- tetragonal Hf₂ZnSb₃ [P-4m2]: r²SCAN mean Bader charge (Hf) 1.46 e, mean Bader charge (Zn) -0.15 e, mean Bader charge (Sb) -0.92 e